First-principles data

Within r2SCAN meta-GGA, a Si dangling bond (backed by three O) near the interface of SiO2 on Si0.5Ge0.5(001) strained to Si (3.6 Å into the amorphous SiO2 from interface 2, total charge 0, reaction: Si• + HF → Si-F + H) (remark: one path at one site in one model; the released atom ends up bonded, not free; more than one step, with one saddle converged; not checked against measurements) is found to have a forward barrier of 1.00 eV.